DFT results

Sb₂FeNiS₂ (#6) (in the Nb₂FeNiS₂ lattice) was studied in DFT-PBE (remark: doubtful), where its average DOS within approximately ±0.2 eV of the Fermi level equals 0.296 states/eV per atom.
Within DFT-PBEsol, V3Mn3Sn2 (P-6m2) (+0.8% biaxial strain in the (0001) plane) is found to have an average DOS within approximately ±0.2 eV of the Fermi level of 0.886 states/eV per atom, a spin polarisation of the electronic states near the Fermi level of 19.40 %, a largest atomic spin magnetic moment of 1.381 μ_B, an energy relative to the unstrained structure of 0.984 meV/atom and an average in-plane stress (σ_xx + σ_yy)/2 (tensile > 0) of 1.280 GPa.
CoRuB (#69) (in the FeCoB lattice) was studied in revPBE, where its average DOS within approximately ±0.2 eV of the Fermi level equals 1.049 states/eV per atom, its spin polarisation of the electronic states near the Fermi level equals -23.96 % and its largest atomic spin magnetic moment equals 0.987 μ_B.
Pd₂Pt₂GeSi₃ (#6) was studied in rSCAN, where its average DOS within approximately ±0.2 eV of the Fermi level equals 0.227 states/eV per atom.
SnWTe₄ (#187) was studied in PW91, where its average DOS within approximately ±0.2 eV of the Fermi level equals 0.386 states/eV per atom.
Within DFT-PBE, Mn₂CuAgSb₂ (#115) (+1.5% isotropic strain within the (001) plane) is found to have an average DOS within approximately ±0.2 eV of the Fermi level of 0.521 states/eV per atom and a largest atomic spin magnetic moment of 3.519 μ_B.
Within DFT (LDA), CsCl-type PbSe (remark: doubtful) is found to have an average DOS within approximately ±0.2 eV of the Fermi level of 0.439 states/eV per atom.
Within DFT-PBEsol, L12 Ni3Mn (Pm-3m) is found to have an average DOS within approximately ±0.2 eV of the Fermi level of 1.051 states/eV per atom, a spin polarisation of the electronic states near the Fermi level of 3.77 % and a largest atomic spin magnetic moment of 3.243 μ_B. Measurements on it find an ordered moment of 3.15 μB (for Mn, atomically ordered alloy, approximate value).
MnP-type NiSi (Pnma) (+2.4% uniaxial strain along [001], other dimensions held) was studied in DFT-r2SCAN, where its average DOS within approximately ±0.2 eV of the Fermi level equals 0.283 states/eV per atom, its energy relative to the unstrained structure equals 5.058 meV/atom and its uniaxial stress σ (positive in tension) equals 5.452 GPa.
Nb₂CO (#187) (+4.5% shear deformation between [112̄0] and [11̄00]) was studied in WC, where its average DOS within approximately ±0.2 eV of the Fermi level equals 0.109 states/eV per atom.
Within optB88-vdW, WTaN₂ (#156) is found to have an average DOS within approximately ±0.2 eV of the Fermi level of 0.634 states/eV per atom.
Within DFT-PBEsol, NbHf₂ (#164) is found to have an average DOS within approximately ±0.2 eV of the Fermi level of 0.876 states/eV per atom.
Within DFT-r2SCAN, MnTiPb₂O₆ (#123) (+2% isotropic strain within the (001) plane) is found to have an average DOS within approximately ±0.2 eV of the Fermi level of 0.187 states/eV per atom, a spin polarisation of the electronic states near the Fermi level of 65.97 % and a largest atomic spin magnetic moment of 2.971 μ_B.
EuMg2Bi2 (P-3m1) (+0.8% biaxial strain in the (0001) plane) was studied in DFT (LDA), where its average DOS within approximately ±0.2 eV of the Fermi level equals 0.722 states/eV per atom, its spin polarisation of the electronic states near the Fermi level equals 96.91 % and its largest atomic spin magnetic moment equals 6.823 μ_B.
Nb₂CP MAX phase was studied in SCAN, where its average DOS within approximately ±0.2 eV of the Fermi level equals 0.308 states/eV per atom.
C15 Al₂Ca (#227) was studied in vdW-DF-cx, where its average DOS within approximately ±0.2 eV of the Fermi level equals 0.472 states/eV per atom and its ΔE (vs. P6/mmm phase) equals -68.36 meV/atom.
Within DFT (LDA), Cr3NiSb4 (P-3m1) is found to have an average DOS within approximately ±0.2 eV of the Fermi level of 0.755 states/eV per atom, a spin polarisation of the electronic states near the Fermi level of -1.01 % and a largest atomic spin magnetic moment of 2.734 μ_B.
CrAgSeTe (#160) (under 2 GPa pressure) was studied in RPBE, where its average DOS within approximately ±0.2 eV of the Fermi level equals 0.499 states/eV per atom, its avg. Fermi velocity v_F equals 3.365 10⁵ m/s, its spin polarisation of the electronic states near the Fermi level equals 96.00 % and its largest atomic spin magnetic moment equals 3.380 μ_B.
Within DFT-PBE, PbLiN (#131) (under 1.5 GPa pressure) is found to have an average DOS within approximately ±0.2 eV of the Fermi level of 0.244 states/eV per atom.
A sheet of TaWSe4 was studied in DFT-PBE, where its average DOS within approximately ±0.2 eV of the Fermi level equals 0.523 states/eV per atom.
MoTaSe₂Te₂ (#156) was studied in PBE+D3(BJ), where its average DOS within approximately ±0.2 eV of the Fermi level equals 0.541 states/eV per atom.
corundum-type V₂O₃ (#167) (+1% uniaxial deformation along [11̄00]) was studied in DFT-PBE, where its average DOS within approximately ±0.2 eV of the Fermi level equals 0.949 states/eV per atom, its largest atomic spin magnetic moment equals 1.090 μ_B, its energy relative to the unstrained structure equals 0.583 meV/atom and its uniaxial stress σ (positive in tension) equals 1.923 GPa. In experiments on unstrained V2O3 (R-3c), the ordered moment is 1.2 μB (for V).
ordered Ge₀.₁₂₅Sn₀.₈₇₅ (#215) (-0.8% uniaxial deformation along [110]) was studied in SCAN, where its average DOS within approximately ±0.2 eV of the Fermi level equals 0.078 states/eV per atom, its energy relative to the unstrained structure equals 0.401 meV/atom and its uniaxial stress σ (positive in tension) equals -0.499 GPa.
Within rev-vdW-DF2, TiWS₃Se (#156) (under 4.5 GPa pressure) is found to have an average DOS within approximately ±0.2 eV of the Fermi level of 0.286 states/eV per atom.